DFT results

InGaZnO4 (amorphous, low density, 5.24 g/cm³), Ga atom (bonded to 5 O; 3.71 Å from the defect) at interstitial H (charge +1; as a hydroxyl; nearest metals In at 2.6 Å, Zn at 2.6 Å, Ga at 2.7 Å, In at 2.8 Å and Zn at 2.8 Å) by r2SCAN (remark: such values missed their lab check; a learned potential made the glass) → ⁷¹Ga NMR quadrupolar coupling parameter C_Q 9.6 MHz, asymmetry parameter of the nuclear quadrupole interaction 0.82